First-principles data

Crystal	Symmetry	System	Functional	Surface energy σ [J/m²]
MnPd6In	P4/mmm	(112) surface, ending in MnPd6In over MnPd6In	r2SCAN meta-GGA	1.37